RbAgLaBr5 (#15) by r2SCAN+rVV10 -> conduction-band effective mass at 6° from the c axis 41 m₀
Sr2MnTeO6 (#87) by r2SCAN+U -> linear pressure coefficient of E_g -9.7 meV/GPa, theoretical volume deformation potential of the band gap a_V 1.31 eV, theoretical slope of the minimum direct gap vs. ln(V/V_0) 1.30 eV, relative change in magnetic moment per unit volumetric strain, (dM/M)/(dV/V) 0.08, bulk modulus B 135 GPa